Simulation summary

Crystal  Space group  System  Theory  Remark  Result
reaction Al(CH3CH(CH2)CH3)3* → Al(CH3CH(CH2)CH3)2* + CH3CH(CH2)CH3* on Al-terminated θ-CuAl2(001) precovered with 2.7 CH3CH(CH2)CH3 per nm²  -  cell cross-section 1.83 nm^2  harmonic transition-state theory on optB88-vdW//rev-vdW-DF2  the same calculation in rev-vdW-DF2 missed its lab check on clean surfaces' barriers; the layer rearranges into a higher form than its reference, and a lower one may exist; it may split as it lands; the search may have missed a lower arrangement of the layer; no saddle, as the path falls straight to the products; may be too fast, as any rise to the separated fragments isn't counted  log10 of the forward rate constant in s⁻¹ at 200 °C 10.6; log10 of the forward rate constant in s⁻¹ at 300 °C 11.0; log10 of the forward rate constant in s⁻¹ at 400 °C 11.3
interstitial C at the Σ3 (111)[1-10] symmetric tilt grain boundary in fluorite NiSi2  -  one solute per 0.88 nm² of boundary area  RPBE  not checked against measurements  solute-induced change in the work of separation per solute atom in the Rice-Wang model, lowest-energy site on either fracture surface (negative = embrittling) -0.22 eV
F at the coincidence interface of Cu(111) with β-Si3N4(0001)  -  substituting for Cu 0.5 Å from the interface plane, one solute atom per 0.50 nm², matched at 9:1 surface cells, rotated by 0°, Si3N4 strained by -0.3% and -0.3%  r2SCAN meta-GGA  not checked against measurements; an idealized interface, with no sites tried inside the Si3N4; the solute relaxes over 1 Å off that site  E_seg vs. substitutional solute in bulk Cu (E_seg < 0: segregation favored) -2.51 eV
Ti2N  P42/mnm  Ta migration by the vacancy mechanism, on Ti's site, paired with a vacancy of Ti, rich limits set by the pure elements or spontaneous vacancies, ignoring other compounds  RPBE on r2SCAN geometries  the same calculation in r2SCAN missed its lab check; diffusion in real samples may be far faster  diffusion activation energy at the equilibrium vacancy concentration under Ti-rich conditions 6.28 eV; diffusion activation energy at the equilibrium vacancy concentration under N-rich conditions 4.50 eV
Si(111) with H termination away from the reaction site  -  reaction SiH2Cl2(g) → SiHCl2* + H* (dissociative adsorption) at two neighbouring top atoms (bare Si and bare Si), periodic surface cell, 1.15 nm²  RPBE//r2SCAN+rVV10  r2SCAN+rVV10 missed its lab check on barriers  activation energy from the adsorbed state 0.12 eV; ETS − E(separated reactants) 0.29 eV; Ea,rev 2.15 eV; overall barrier height, largest energy difference between any state and a later, higher one 0.29 eV
aqueous conversion of [In(C3H7NO2)(OH)(H2O)4]²⁺ (octahedral, singlet, ligand bound by 1 carboxyl O, protonated at amine N) to [In(C3H7NO2)(OH)(H2O)3]²⁺ (octahedral, singlet, ligand bound by 2 carboxyl O, protonated at amine N)  -  balanced by liquid water; ligand, in any protonation state: β-alaninate  r2SCAN-D4/SMD//B3LYP-D4 with no outer waters  not checked against measurements  ΔG⦵ at 25 °C 5.9 kJ mol⁻¹
P at the coincidence interface of Mo(110) with N-terminated TiN(111)  -  substituting for Mo 2.9 Å from the interface plane, one solute atom per 0.98 nm², matched at 14:13 surface cells, rotated by 0.8°, TiN strained by 0.2% and -2.7%  r2SCAN meta-GGA  not checked against measurements; an idealized interface, with no sites tried inside the TiN  E_seg vs. substitutional solute in bulk Mo (E_seg < 0: segregation favored) -0.30 eV
bare, unpassivated amorphous InGaZnO4  -  Al atom (in C4H10Al; bonded to 2 C, and to 2 O of the surface) of reacted AlEt3 (split into C4H10Al (on O) and C2H5 (on Ga)), at a coverage of 0.86/nm²  HSE06 ΔSCF on r2SCAN+rVV10 geometries  its lab check passed, but had no case like this; one small patch, and a learned potential made the glass; its calibration, in a metal, may not carry over; other products may be lower  Al 2p3/2 core ionization energy (relative to the vacuum level of the surface with no adsorbate, calibrated using one experimental peak) 78.12 eV
amorphous In-Ga-Zn oxide (In:Ga:Zn = 1:1:4)  -  Zn atom (bonded to 4 O; 2.93 Å from the defect) at an O vacancy holding one H (charge +1; as H on metal; the missing O was bonded to 4 Zn; nearest metals Zn at 1.9 Å, Zn at 2.1 Å, Zn at 2.4 Å, Zn at 2.8 Å and Zn at 2.9 Å)  HSE06 on r2SCAN geometries  such values missed their lab check; a learned potential made the glass  ⁶⁷Zn quadrupolar coupling constant C_Q 27.4 MHz
wurtzite gallium mononitride  -  defect pair of a substitutional Al impurity at the Ga site and a N interstitial, charge 0, spin 1/2, about C1 symmetry, nucleus: N with 1 N at 1.36 Å, 2 Ga at 1.89 to 1.95 Å and 1 Al at 2.15 Å, part of the defect, 1.36 Å from the atom with the most spin  r2SCAN on HSE06 geometries  in a test radical the isotropic part was over 25% off the all-electron value  ¹⁴N Fermi contact hyperfine constant 15.8 MHz; dipolar hyperfine coupling T of ¹⁴N (A∥ = A_iso + 2T) 14.7 MHz
freestanding (011)-oriented ZrO2 thin film 8 cation layers thick, cut from the ferroelectric orthorhombic Pca2_1 phase  -  c as the polar axis, biaxial strain of -1.5%, no adsorbates, positive and negative faces defined by the unrelaxed slab's polarization  r2SCAN+rVV10  not checked against measurements; the film left that phase as it relaxed, and what it became depends on the search  effective CN in cation plane 7, counted from the surface toward which the polarization points 6.6; effective CN in cation plane 8, counted from the surface toward which the polarization points 5.7
6-atom Au cluster on a free-standing MoS2 monolayer with 1/16 of the top-layer S atoms removed  -  lowest-energy 3D or upright configuration  r2SCAN+rVV10  -  minimum Au-Au interatomic distance in the cluster 2.58 Å; distance to the nearest surface S atom 2.29 Å; net Bader charge of the cluster -0.25 e; total Hirshfeld spin moment of the cluster 0.0 Bohr magnetons; E_adh (vs. isolated cluster at its as-adsorbed geometry, positive if bound) 5.36 eV
carbon (C)  #227  interstitial Al, net charge -1 e  HSE06 (partly with r2SCAN force constants) + T-matrix  not checked against measurements; from a small supercell, whose images affect the defect strongly  phonon-scattering resonance frequency f_res 9.9 THz
an interstitial N2 molecule in amorphous In-Zn oxide (In:Zn = 1:2)  -  at a site beside a void where it rests at charge 0 as an N2 molecule, with N bonded to no metal, and N bonded to no metal, Fermi level at the conduction band minimum, against N2 gas  r2SCAN meta-GGA  a learned potential made the glass; not checked against measurements; without dispersion; one site in one model  ΔEf (charge 0) 0.73 eV
adatom of H on free-standing monolayer WS2 (2H) under 2% biaxial compression  -  -  r2SCAN+rVV10  the same atoms are lower as another defect; such values missed their lab check  (+/0) defect level above the top of the valence band 0.94 eV; (+/0) defect level below the bottom of the conduction band 1.17 eV; (+1/0) transition level referenced to vacuum -4.93 eV
Al-doped monoclinic Hf0.5Zr0.5O2 (P21/c) with Al on 6.25% of cation sites and charge-compensating vacancies on 1.56% of O sites  -  εxx = εyy = 0% referred to the polar phase's (001) plane, this phase's own lowest-energy orientation, one SQS realization, Hf15Zr15Al2O63  r2SCAN+rVV10  not checked against measurements  energy relative to the polar o-phase (Pca2_1) film -23.6 meV per formula unit
gas-phase reaction SnH3(NiPr2) → SnH3(NHiPr) + propene  -  -  ωB97M(2)//PBE0-D3(BJ)  not checked against measurements  ΔH‡ (298 K), one step 257.2 kJ mol⁻¹
α-quartz silicon(IV) oxide  #154  interstitial Li, most favourable atomic arrangement for each defect charge  HSE06 hybrid DFT  not checked against measurements  trace of the relaxation volume tensor for q = +1, EF at the VBM 4.0 Å³; relaxation volume at charge +1, Fermi level at the bottom of the conduction band 20.9 Å³; formation energy shift per percent of tensile biaxial (001) strain, q = +1, at EF = EV -23 meV/%; minimum ∂E_form/∂ε over orientations, uniaxial tension along [100] with lateral relaxation, charge state +1, Fermi level at Ev -18 meV/%; max ∂E_form/∂ε for [100] uniaxial stress, tension positive, maximum taken over orientations, charge state q = +1, εF = VBM -8 meV/%
gas-phase dissociative electron attachment e⁻ + AlPhCl2 → AlCl2 + Ph⁻  -  -  ωB97M-V//ωB97X-D3(BJ)  not checked against measurements  thermochemical threshold at 0 K 2.99 eV
B2 nickel monoaluminide  #221  substitutional Ir impurity at the Ni site  DFT (PBEsol)  not checked against measurements  defect relaxation volume 4.3 Å³; biaxial strain coefficient of the formation energy, (001) plane, tensile strain positive -32 meV/%; ∂E_form/∂ε for [100] uniaxial loading with free lateral relaxation, tensile strain positive -10 meV/%
boron nitride (BN)  #186  intrinsic I1 fault on the (0001) plane  LDA on r2SCAN geometries  -  electron potential-energy step across the fault, towards the cation face -0.042 eV
copper (Cu)  #225  Cl bound to a monovacancy  RPBE on rescaled r2SCAN geometries  not checked against measurements; the small cell strains the interstitial, raising its energy  log10 of the vacancy concentration per host atom required to trap 50% of the Cl at 100 °C -43.5; log10 of the vacancy concentration per host atom required to trap 50% of the Cl at 400 °C -24.7; log10 of the vacancy concentration per host atom required to trap 50% of the Cl at 800 °C -16.0
H loss from adsorbed cyclopentadienyl to give cyclo[CCHCHCHCH]* and H* on Ru(0001)  -  -  RPBE//rev-vdW-DF2  not checked against measurements  reaction energy E_rxn, non-interacting separate adsorbates 0.40 eV
H-terminated Ge(110) (one H per surface Ge atom)  -  etch step (*Ge)(*GeH)2GeH + HF(g) + H2O(g) → (*Ge)(*GeH)2GeF + H2(g) + H2O(g) (HF replacing H, with H2O as the proton's relay), supercell cross-section 1.36 nm²  HSE06-D3(BJ)//r2SCAN+rVV10 with a CCSD(T) cluster correction  r2SCAN+rVV10 missed its lab check on barriers  activation energy from the adsorbed state 2.03 eV; energy of the transition state with respect to the infinitely separated reactants 1.44 eV; reverse barrier from the adsorbed products 2.03 eV
gas-phase reaction GeEt4 + H2S → GeEt3(SH) + C2H6  -  -  CCSD(T)//PBE0-D3(BJ)  not checked against measurements; the barrier from the reactants' complex may be much higher  ΔH‡ (298 K), one step, relative to separated reactants 199.4 kJ mol⁻¹
gaseous Sr(C5Me5)2  -  name: bis(pentamethylcyclopentadienyl)strontium  r2SCAN-D4//ωB97X-D3(BJ)  not checked against measurements  first vertical ionization energy 6.15 eV; adiabatic IE 6.17 eV; EA_vert 0.23 eV
CH3N/HfN(100) with mixed Hf/N termination  -  -  optB88-vdW//rev-vdW-DF2  the same calculation in rev-vdW-DF2 missed its lab check; the program warned about an electronic state  formation energy taking CH4(g), NH3(g) and H2(g) as reference states 0.45 eV
the gas-phase dissociative ionization e⁻ + SiF3I → SiF2I⁺ + F + 2 e⁻  -  -  ωB97M-V//ωB97X-D3(BJ)  not checked against measurements  thermochemical threshold at 0 K 14.79 eV
bare W(110) slab  -  reaction PhPO3H2 → C6H6O3P* + H* (by O-H scission; PhPO3H2 = phenylphosphonic acid), simulation cell cross-section 1.13 nm²  r2SCAN+rVV10  -  net Bader charge of the reacting W atom at the TS 0.05 e; net Bader charge of the reacting O atom at the TS -1.42 e; net Bader charge of the reacting H atom at the TS 0.29 e
bare Mo(110) versus amorphous SiO2 with 4.1 OH per nm²  -  initial uptake of Mo(CO)6 after the inhibitor benzotriazole (100 Pa; a full layer wherever it stays), precursor at 10 Pa  transition-state theory on optB88-vdW//r2SCAN+rVV10 (no better than guessing on published processes)  r2SCAN+rVV10 missed its lab check on sticking probabilities; first steps on ideal surfaces, not a film's selectivity; one patch of a glass that a learned potential made; the limits are for a further step that takes 1 s or no time; the slab has a lower form; this approach missed its lab check on selectivity; uptake on Mo(110) is rough; uptake on SiO2 may be too low  lower limit of log10 r_uptake(Mo(110)) − log10 r_uptake(SiO2) at 250 °C 7.1; lower limit of log10 r_uptake(Mo(110)) − log10 r_uptake(SiO2) at 350 °C 3.6; log10(uptake rate on Mo(110) / uptake rate on SiO2) at 250 °C, upper limit 10.0; log10(uptake rate on Mo(110) / uptake rate on SiO2) at 350 °C, upper limit 8.9
wurtzite AlN with 8.33% Lu on the cation sublattice  -  (0001) film, +1% biaxial strain, one Al44Lu4N48 SQS  r2SCAN meta-GGA  the same calculation in r2SCAN+rVV10 missed its lab check  thickness-extensional coupling factor squared, k_t² 11.2 %
the reaction MoBr2* → MoBr* + Br* on Mo(110) precovered with 23.2 B per nm²  -  1.12 nm² cell  RPBE//rev-vdW-DF2  this method puts whole depositions too far uphill  reaction energy E_rxn, non-interacting separate adsorbates -0.50 eV